DFT results

Ac3SiS2 [Pmma], (100) surface
functional: r²SCAN
WF: 2.46 eV

(112) LaNi2B2C surface [#139], no spin
functional: r²SCAN
WF: 3.43 eV

Fe3Al intermetallic [#123], (103) surface
functional: r²SCAN
WF: 4.43 eV

LaPtIn2 intermetallic [#63], (021) surface
functional: r²SCAN
WF: 3.47 eV